First-principles data

Within DFT (LDA), intermetallic CoAl2 in Fm-3m is found to have a formation energy of -0.35 eV atom⁻¹.

Pb2Mg2S3Se in R-3m was studied in mBEEF, where its harmonic average of the effective mass of holes over crystal directions equals 0.325 mₑ.

Within MACE-MPA-0 (machine-learned potential), NaB2NbO6 in R-3 (remark: without LO-TO splitting) is found to have a highest phonon wavenumber at q = 0 (without LO–TO splitting) of 1155 cm-1.

hafnium ruthenium titanium oxide (HfRu2TiO8) in Cmm2 was studied in DFT (LDA), where its formation energy equals -2.45 eV atom⁻¹.

In3Al2PAs4 in R3m was studied in LAK (remark: doubtful: it includes the strain energy of another functional's geometry), where its formation energy equals -0.47 eV atom⁻¹.

Within DFT-PBEsol, Nb4Pd in Fmmm is found to have a lattice parameter a of 3.364 angstrom, a lattice parameter b of 4.400 angstrom, a unit-cell edge length c of 22.76 angstrom, a theoretical density of 9.427 g/cm^3, a mean distance to the closest neighbouring atom of 2.751 angstrom and an avg. distance from Nb to its 14 NNs of 2.997 angstrom.

Within PET-OMAD-S (machine-learned potential), NaPS3 in Immm is found to have a mean atomic volume of 23.4 Å³/atom.

Within vdW-DF-cx, YHBrI in P63mc (at 1 GPa) is found to have a mean atomic volume of 22.9 Å³/atom.